DFT results

With r2SCAN+rVV10, we obtain for 3-hexyne adsorbed on Si(100)-(2×1), with one Cl on each dimer atom (coverage 0.85 per nm², intact) (remark: at best metastable, as a reacted form is lower in r2SCAN+rVV10) an E_def(surface) of 0.00 eV, an adsorbate deformation energy of 0.00 eV, an interaction energy of the deformed adsorbate and surface of -0.40 eV and an adsorption energy contribution from nonlocal vdW correlation of -0.27 eV.

Calculations on SiH4 adsorbed on the fluorinated α-Al2O3(0001) surface with a bridging F density of 15.3 nm⁻² (undissociated, 0.73 molecules/nm²) with r2SCAN+rVV10 yield an E_def(surface) of 0.00 eV, an adsorbate deformation energy of 0.00 eV, an interaction energy of the deformed adsorbate and surface of -0.16 eV, an adsorption energy contribution from nonlocal vdW correlation of -0.12 eV, a ΔZPVE upon adsorption of 0.03 eV and a maximum harmonic frequency of the adsorbate of 2241 cm⁻¹.

Calculations on CrCp2 adsorbed on α-cristobalite SiO2(101) with 4.9 single silanols per nm² (undissociated, 0.61 molecules/nm²) with r2SCAN+rVV10 yield an E_def(surface) of 0.15 eV, an adsorbate deformation energy of 0.03 eV, an interaction energy of the deformed adsorbate and surface of -0.92 eV and an adsorption energy contribution from nonlocal vdW correlation of -0.40 eV.